First-principles data

Calculations on MoO6W (space group #99) with DFT (PBEsol) (remark: doubtful: it includes the strain energy of another functional's geometry) yield a ΔE_f of -2.1 eV atom⁻¹.
With DFT-LDA, we obtain for L11 CuNi (-2.4% axial strain along [1-100] at fixed cross-section) a DOS within ~0.2 eV of E_F of 0.764 states/eV per atom, a Fermi velocity averaged over the Fermi surface of 3.834 10⁵ m/s and an E_strained − E_unstrained of 9.033 meV/atom.
With DFT (PBEsol), we obtain for LiLa3In4 (space group I4mm) a Fermi-level density of states of 0.863 states/eV per atom.
With DFT (PBEsol), we obtain for AlAs3GaIn2P (space group #8) a mean atomic volume of 25 Å³/atom.
Calculations on MoSe4W (space group #187) with r²SCAN+rVV10 yield a min. optical phonon freq. at Γ (imag. as negative) of 23.37 cm^-1.
Calculations on C3Nb2SiTa2 (space group #160) (under uniaxial strain of -0.75% in the [0001] direction) with DFT-LDA yield a DOS within ~0.2 eV of E_F of 0.534 states/eV per atom, an E_strained − E_unstrained of 0.611 meV/atom and a uniaxial stress σ (positive in tension) of -2.077 GPa.
With vdW-DF-cx, we obtain for PtAg3 (space group Pnnm) a calculated band gap E_g of 0.0 eV.
With B3LYP, we obtain for O8Sc2TaV (space group #82) ((001) in-plane biaxial strain of -3%, no out-of-plane cell relaxation) a calculated lowest direct bandgap of 4.420 eV.
Calculations on Ge7Pb3 (space group #160) with PET-OMAD-S (machine-learned potential) yield a VRH shear modulus G of 19.93 GPa, an aggregate Young's modulus Y (VRH) of 52.41 GPa, an elastic modulus C11 of 76.33 GPa, an elastic modulus C12 of 34.67 GPa, an elastic modulus C13 of 29.06 GPa and an elastic modulus C33 of 86.05 GPa.
Calculations on a two-dimensional (2D) nanosheet of Hf2S8SnTi (uniaxially strained in-plane by +1.5%, normal to a shortest lattice vector) with DFT (PBE) yield a hole eff. mass (directional harmonic avg.) of 0.328 m_0.
Calculations on N2NbZr (space group #187) ((0001)-plane biaxial strain: +3%) with DFT (PBE) yield a length of lattice vector a of 3.162 Å, a c-axis length of 5.482 Å, a crystallographic density D_x of 7.420 g/cm3, a mean nearest-neighbour (NN) spacing of 2.267 Å, a minimum first-shell coordination distance d_min of Nb of 2.252 Å and a longest Nb–neighbour distance in the first coordination sphere of 2.252 Å.
With DFT (PBE), we obtain for GaAl2As3 (space group I-4m2) (-2% biaxial strain in the (001) plane) a mean atomic volume of 23 Å³/atom.